Task: estimate the PBE result for a neutral Ta self-interstitial in NbTaO5 (Pm) (relative to the pure elements, supercell of 28 atoms) (remark: doubtful: it includes the strain energy of another functional's geometry).
Answer: defect formation energy 1.8 eV

Task: estimate the PBE result for TaHgO3 (Pm-3m) (remark: doubtful).
Answer: N(E) within ~0.4 eV of EF 0.292 states/eV per atom

Task: estimate the LAK result for the (010) surface of Mg2SnO4 (Pbam) (14.7 Å film).
Answer: computed electronic band gap 3.9 eV

Task: estimate the PET-MAD-S 1.6+D3(BJ) (machine-learned potential) result for a 2D sheet of GaS (P-6m2) (3 layers thick).
Answer: energy of cleavage 0.3 J/m2

Task: estimate the revPBE result for a neutral Sb vacancy in Al2AsSb (P3m1) (36-atom cell) (remark: doubtful).
Answer: net μ_spin per cell 0.313 μ_B and maximum site-projected spin moment 0.019 μ_B

Q: What does LDA give for ZnGaScO4(11-20) surface (R3m) (8.2 Å thin film)?
A: The VBM depth below vacuum is 6.1 eV.

Task: estimate the Stillinger-Weber (force field) result for ZnCd2S2Se(010) surface (Imm2) (6.1 Å thin film).
Answer: surface energy 0.9 J/m2

Task: estimate the PBEsol result for C incorporated on the N sublattice in B1 AlN (1 of 16 replaced) (remark: doubtful).
Answer: net μ_spin per cell 0.344 μ_B and maximum site-projected spin moment 0.084 μ_B